{"compound": "1T-tin diselenide", "system": "sheet, 3-layer", "method": "PBE+D3(BJ)", "mean distance to the nearest neighbour [Å]": 2.730, "height between the outermost atoms [Å]": 15.24, "mean spacing of the layers [Å]": 6.024}
{"compound": "ordered ZrSnSe2.5S1.5", "system": "sheet", "method": "LAK", "remark": "doubtful: it includes the strain energy of another functional's geometry", "energy of formation [eV/atom]": -0.9}
{"compound": "(001) CrB-type calcium monosilicide surface", "space_group": "#63", "system": "7.7 Å thick layer", "method": "PBEsol", "mean distance to the nearest neighbour [Å]": 2.722, "distance between the film's outermost nuclei [Å]": 6.195, "shortest distance between two atoms [Å]": 2.358}
{"compound": "(11-20) rhombohedral CaHfO2F2 surface", "space_group": "#160", "system": "7.3 Å thick layer", "method": "HSE06@PBE", "calculated band gap [eV]": 6.2}
{"compound": "MgZn3Si4O12", "space_group": "C2", "method": "rigid-ion Morse (force field)", "shear modulus (Hill average) [GPa]": 51.85, "Young's modulus (Hill average) [GPa]": 129.7, "highest zone-centre vibration of the computed cell [cm⁻¹]": 1009, "Poisson's ratio (Hill average)": 0.250, "longitudinal speed of sound in a polycrystal [km/s]": 6.294, "transverse speed of sound in a polycrystal [km/s]": 3.633}
{"compound": "rhombohedral lithium indium oxide (LiInO2)", "space_group": "#166", "method": "MACE-MPA-0 (machine-learned potential)", "remark": "without LO-TO splitting", "top optical phonon [cm-1]": 474}
{"compound": "(0001) 2H-gold surface", "system": "4.8 Å thick layer", "method": "PBEsol", "work function [eV]": 5.5, "lab value": "Au (phase not stated): work function 5.2 eV (clean surface, in situ, UPS)"}
{"compound": "(110) cubic cadmium fluoride surface", "system": "9.4 Å thick layer", "method": "PBE", "surface energy [J/m2]": 0.7}
{"compound": "cubic Cs2PbGeCl6", "space_group": "#225", "method": "SevenNet-0+D3(BJ) (machine-learned potential)", "energy of formation [eV/atom]": -1.6}
{"compound": "rhombohedral ordered Sn0.375Si0.5Ge0.125", "space_group": "#146", "method": "optB86b-vdW", "remark": "doubtful: it includes the strain energy of another functional's geometry", "energy of formation [eV/atom]": 0.3}
{"compound": "trigonal Ga3Al2InN6", "space_group": "#157", "method": "r2SCAN+rVV10", "volume [Å³/atom]": 12}
{"compound": "Al2Cu", "space_group": "P-3m1", "system": "(0001) surface, 12.4 Å film", "method": "PBE", "density of states within about 0.2 eV of the Fermi level [states/eV per atom]": 0.422}
{"compound": "tetragonal LuScAu2Sn2", "space_group": "#115", "method": "PBEsol", "remark": "doubtful: the gap is so narrow that the bands may be crossed or inverted", "calculated band gap [eV]": 0.1}
{"compound": "tetragonal BaSrTiO4", "space_group": "#107", "method": "SevenNet-l3i5 (machine-learned potential)", "energy of formation [eV/atom]": -3.0, "lab value": "BaSrTiO4 (phase not stated): formation enthalpy -2276.1 kJ/mol"}
{"compound": "trigonal WSSe", "space_group": "#164", "system": "sheet, 2-layer", "method": "LDA", "ionization energy [eV]": 4.7}
{"compound": "(001) HT-clinoenstatite magnesium metasilicate surface", "system": "9.8 Å thick layer", "method": "PBE+D3", "electron affinity [eV]": 3.0}
{"compound": "(100) monoclinic InCu3O2 surface", "space_group": "#3", "system": "13.7 Å thick layer", "method": "PBEsol", "work function [eV]": 4.0}
{"compound": "Ge4Si", "space_group": "C2/m", "system": "neutral Si-on-Ge antisite (site 2 of 4), 30-atom cell, Si-rich", "method": "PET-MAD-S 1.6+D3(BJ) (machine-learned potential)", "defect formation energy [eV]": 0.0}
{"compound": "monoclinic Au6Ag", "space_group": "#12", "method": "PBEsol", "remark": "without LO-TO splitting", "top optical phonon [cm-1]": 149}
{"compound": "trigonal Ta2NbN3", "space_group": "#143", "system": "hafnium-on-niobium substitution (HfNb) (3-fold site), 1 out of 6", "method": "PBEsol", "lattice constant a [Å]": 5.190, "lattice constant c [Å]": 5.800, "mean distance from the doped site to its 3 nearest neighbours [Å]": 2.082, "change in volume per atom [%]": 0.346}
{"compound": "monoclinic ordered In0.4Ga0.4Al0.2P", "space_group": "#8", "system": "lead-on-indium substitution (PbIn) (site 1 of 2), 1 out of 6", "method": "PBEsol", "lattice constant a [Å]": 6.907, "lattice constant b [Å]": 3.982, "lattice constant c [Å]": 16.56, "mean distance from the doped site to its 4 nearest neighbours [Å]": 2.638, "change in volume per atom [%]": 1.526}
{"compound": "cubic yttrium hexaboride (YB6)", "space_group": "#221", "system": "neutral yttrium-site vacancy (VY), supercell size: 28 atoms, chemical potential limit: Y-rich", "method": "LDA", "remark": "doubtful: it includes the strain energy of another functional's geometry", "defect formation energy [eV]": 3.5}
{"compound": "hexagonal lutetium monosulfide (LuS)", "space_group": "#194", "system": "(10-10) surface, 18.8 Å thick layer", "method": "vdW-DF2", "work function [eV]": 3.4}
{"compound": "(110) cubic potassium fluorosilicate surface", "system": "8.8 Å thick layer", "method": "HSE06@PBE", "electron affinity [eV]": 1.4}
{"compound": "(111) cubic Sr2CoH6 surface", "space_group": "#225", "system": "8.6 Å thick layer", "method": "LDA", "work function [eV]": 1.1}
{"compound": "(110) tetragonal ordered Sc0.5Al0.5N surface", "space_group": "#123", "system": "10.7 Å thick layer", "method": "PBEsol", "ionization energy [eV]": 3.7}
{"compound": "monoclinic In6Se3Te2S", "space_group": "#8", "system": "sheet, 1L nanosheet", "method": "PBE+D3(BJ)", "cleavage energy [J/m2]": 0.3}
{"compound": "GaAl2Sb2As", "space_group": "Cm", "system": "Ge substituting for Al, 1 in 10", "method": "r²SCAN", "remark": "doubtful", "calculated widest gap near the Fermi level [eV]": 0.699}
{"compound": "rhombohedral Sb3As", "space_group": "#166", "system": "neutral arsenic-site vacancy (VAs), +1.5% biaxial strain in the (0001) plane, 32-atom supercell", "method": "optB88-vdW", "calculated gap between filled and empty levels [eV]": 0.000}
{"compound": "SbBN2", "space_group": "P3m1", "method": "LDA", "remark": "doubtful: the average over energy may be far from the value at the Fermi level itself, and can even change the other way", "density of states within about 0.4 eV of the Fermi level [states/eV per atom]": 0.026}
{"compound": "Al2NP", "space_group": "P3m1", "method": "PBEsol", "lattice constant a [Å]": 3.459, "lattice constant c [Å]": 5.768}
{"compound": "Ta4N4Se3S", "space_group": "I4mm", "method": "PBEsol", "density of states within about 0.4 eV of the Fermi level [states/eV per atom]": 0.098, "shear modulus (Hill average) [GPa]": 64.93, "Young's modulus (Hill average) [GPa]": 176.1, "highest zone-centre vibration of the computed cell [cm⁻¹]": 725.8, "energy of mixing from TaNS and TaNSe in the P4/nmm structure [meV/atom]": 7.941, "Poisson's ratio (Hill average)": 0.356}